First-principles data

At the PET-MAD-S 1.6 (machine-learned potential) level, Ag2ScPd2 [C2/m] shows a V/N of 16.7 Å³ per atom.